DFT (PBEsol) run on Na4 Pt2 S2 Se1 Te1 [Cm] finished: average distance from the Na site to its first coordination shell = 3.252 Å